Calculated properties

| Crystal | Space group | Case | Method | Defect formation energy [eV] |
|---|---|---|---|---|
| intermetallic V2MoCr | #123 | neutral Cr vacancy defect, relative to the pure elements, supercell of 32 atoms | PBEsol | 3.19 |
| barium indium oxide (BaInO3) | #221 | neutral Ba vacancy defect, relative to the pure elements, supercell of 35 atoms | MACE-MPA-0 (machine-learned potential) | 8.37 |
| intermetallic LaZrPd6 | #123 | neutral Pd on the Zr site, relative to the pure elements, supercell of 32 atoms | PET-OMat-S (machine-learned potential) | 3.24 |
| barium zirconium sulfide (Ba6ZrS8) | #225 | neutral S vacancy defect (5-fold site), relative to the pure elements, supercell of 30 atoms | PBEsol | 4.28 |